First-principles data

1. ScFeCl<sub>6</sub>, freestanding sheet, in-plane strain: -1%, biaxial: DFT (PBEsol) maximum local spin moment 3.839 μ_B, elastic strain energy 1.265 meV/atom, mean in-plane 2D stress (positive = tensile) -0.349 N/m
2. LiCa3VO6 (R-3c): PBE+U maximum local spin moment 0.000 μ_B